Computed values

We ran r²SCAN molecular dynamics on the recoil ejection of NH from the surface of β-Si3N4(0001) with 6.0 Si-H and 6.0 NH per nm² (NH with 2 N-Si bonds to the surface given 11.21 eV of translational energy straight out along the normal, its N starting 1.22 Å under the highest atom, single run in a 1.50 nm² cell at 0 K) and found that its maximum retarding force on the recoiling NH fragment is 6.70 eV/Å, its NH displacement along the outward normal at peak force is 0.8 angstrom, its angle of departure from the surface normal as the recoiling NH comes clear is 52 deg, its lateral kinetic energy of NH as it clears the surface is 0.53 eV, its internal (rotational + vibrational) kinetic energy of the ejected NH as it comes clear is 0.15 eV and its total kinetic energy of the slab atoms at the moment the NH comes clear is 1.66 eV.